a-Si₃N₄ surface bearing 4.3 NH₂ groups and 4.3 NH groups per nm², RuO4 adsorbed on a full inhibitor layer of butanoic acid (bound by nPrCOOH + NH2* → C4H7O2* + NH3; 4.3 per nm²), 10 Pa gas pressure, 1.16 nm² cell
functional: transition-state theory on HSE06-D3(BJ)//r²SCAN+rVV10
remark: not checked against measurements; one patch of a glass that a learned potential made; the slab has a lower form; with estimated vibrations
log10 of the equilibrium fractional coverage by the intact molecule, ignoring reactions (250 °C): -7.0